| formula | symmetry | method | E(VB) − E(VB−1) [eV] |
|---|---|---|---|
| RbLiPbCl4 | P21/m | r2SCAN+rVV10 | 0.00 |
| RaSnO3 | Pm-3m | DFT-r2SCAN | 0.00 |
| Rb2K2O(NO2)2 | Immm | DFT-r2SCAN | 0.16 |
| BiBO3 | R-3c | DFT-r2SCAN | 1.93 |
| Ba2OS | Pmn21 | r2SCAN+rVV10 | 0.00 |
| CsBeAuS2 | Cmme | r2SCAN+rVV10 | 1.68 |
| Ca10Al6Si13N30 | P1 | DFT-r2SCAN | 0.05 |
| RbBaSb | P63/mmc | r2SCAN+rVV10 | 1.06 |